DFT results

crystal & space group & system & measured & theory & remark & result \\
\hline
Al$_{2}$Ga$_{3}$NP$_{4}$ & R3m & (11$\bar{2}$0) facet, 3.7 Å film & - & GGA-PBE & - & electron affinity 3.6 eV \\
NY & P6$_{3}$/mmc & $\mathrm{O_{N}}$, 1 in 24 & - & HSE03 & - & largest spin moment on one atom 0.015 μB \\
CdI2-type NiO$_{2}$ & - & nanosheet, 1 layer & - & PBE+D3(BJ) & - & mean electron mass 1.03 electron masses \\
NaPSn & P6$_{3}$mc & - & - & r²SCAN & - & calculated smallest direct gap 1.552 eV \\
NbSi$_{4}$W & C2/m & (100) facet, 12.1 Å film & - & GGA-PBE & - & density of states within about 0.2 eV of the Fermi level 0.540 states/eV per atom \\
CSi$_{5}$ & C2/m & $\mathrm{As_{C}}$, 1 in 6 & - & DFT-LDA & doubtful: it includes the strain energy of another functional's geometry & substitution energy -0.7 eV \\
Bi3SbTeSe5 & - & sheet & - & GGA-PBE & - & ionization potential 5.7 eV \\
ZrTiO4 & P2/c & (001) surface, 10.2 Å film & - & GGA-PBEsol & - & ionization potential 6.2 eV \\
GeO$_{5}$SrTi & P2$_{1}$/c & - & - & r²SCAN & - & calculated widest gap near the Fermi level 3.395 eV; calculated gap between filled and empty levels 3.395 eV \\
Li$_{4}$Mg & C2/m & (100) facet, 13.7 Å film & - & MEAM (force field) & - & surface energy 0.4 J/m² \\
O$_{4}$PtRh & Cmmm & (010) facet, 6.4 Å film & - & GGA-PBEsol & - & density of states within about 0.2 eV of the Fermi level 0.658 states/eV per atom \\
Pb2ScTaO6 & Amm2 & Sb substituting for Pb, 1 in 6 & - & PET-OMat-S+D3(BJ) (machine-learned potential) & - & substitution energy 0.8 eV \\
Ge$_{2}$O$_{6}$Sn & C2 & - & - & rigid-ion Morse (force field) & - & shear modulus (Hill average) 13.39 GPa; Young's modulus (Hill average) 26.50 GPa; highest zone-centre vibration of the computed cell 1012 cm⁻¹; Poisson's ratio (Hill average) -0.010; longitudinal speed of sound in a polycrystal 2.696 km/s; transverse speed of sound in a polycrystal 1.916 km/s \\
ordered CoP$_{0.5}$As$_{0.5}$ & Pmn2$_{1}$ & - & - & GGA-PBEsol & - & energy of formation -0.5 eV per atom \\
alpha-ClCs & Pm$\bar{3}$m & $\mathrm{Ba_{Cs}}$, 6.25% Ba & - & GGA-PBE & - & lattice constant a 4.180 Å; mean distance from the doped site to its 8 nearest neighbours 3.417 Å; change in volume per atom -1.491 % \\
As$_{3}$Ga$_{7}$PSb$_{3}$ & P1 & $\mathrm{Be_{Ga}}$ (site 4 of 7), 1 in 14 & - & GGA-PBE & - & lattice constant a 7.153 Å; lattice constant b 7.175 Å; lattice constant c 7.187 Å; mean distance from the doped site to its 4 nearest neighbours 2.365 Å; change in volume per atom -2.323 % \\
ordered Ta$_{0.5}$Nb$_{0.5}$N & C2 & - & - & PET-OMAD-S (machine-learned potential) & - & elastic Debye temperature 606.5 K \\
AgCuZr$_{4}$ & C2/m & - & - & GGA-PBEsol & - & lattice constant a 11.81 Å; lattice constant b 3.216 Å; lattice constant c 6.461 Å; density 7.541 g/cm³; mean distance to the nearest neighbour 2.876 Å; β of the conventional cell 105.8 ° \\
AsPSiZn & R3m & $\mathrm{Li_{Zn}}$, 1 in 7 & - & rev-vdW-DF2 & - & lattice constant a 3.835 Å; lattice constant c 19.27 Å; mean distance from the doped site to its 4 nearest neighbours 2.323 Å; change in volume per atom -0.980 % \\
wurtzite MgO & P6$_{3}$mc & (10$\bar{1}$0) facet, 14.3 Å film & MgO (Fm-3m): ionisation energy 6.7 eV (MIES) & MS2 & - & ionization potential 5.5 eV \\
AlGaSeS & - & sheet & - & GGA-PBE & doubtful & ionization potential 5.3 eV \\
monoclinic Lu1 Nb1 S6 & Pm, No. 6 & - & - & vdW-DF-cx & doubtful: it includes the strain energy of another functional's geometry & energy of formation -1.2 eV per atom \\
AuSe$_{2}$Tl & I$\bar{4}$m2 & (100) facet, 3.7 Å film & - & r²SCAN & - & work function 5.6 eV \\
BaHfO2S & P4mm & - & - & GGA-PBEsol & - & lattice constant a 4.014 Å; lattice constant c 5.964 Å \\
Ti4Ga3Al & Pmmm & Pb substituting for Ga (site 1 of 3), 1 in 12 & - & GGA-PBEsol & doubtful & substitution energy 1.5 eV \\
GaAlAs2 & R3m & (11-20) surface, 6.0 Å film & - & SevenNet-l3i5 (machine-learned potential) & - & surface energy 0.6 J/m² \\
rhombohedral NaAsF6 & R-3 & - & - & HSE06@PBE & - & calculated widest gap near the Fermi level 7.741 eV; calculated gap between filled and empty levels 7.741 eV \\
BiSbSe$_{3}$ & R3m & nanosheet, 3 layers & - & SevenNet-l3i5+D3(BJ) (machine-learned potential) & - & cleavage energy 0.4 J/m² \\
Ni & Fm-3m & (111) surface, 4.0 Å film & work function 5.3 eV ((111) face) & PW91 & - & work function 5.1 eV \\
eta-AuSn$_{4}$ & Ccce & (001) facet, 12.9 Å film & - & r²SCAN & - & work function 4.3 eV \\
Na3AsSe3 & P213 & Si substituting for As, 1 in 4 & - & AM05 & doubtful: it includes the strain energy of another functional's geometry & substitution energy 0.1 eV \\
B2 CsH & - & (110) facet, 10.9 Å film & - & r²SCAN & - & ionization potential 3.0 eV \\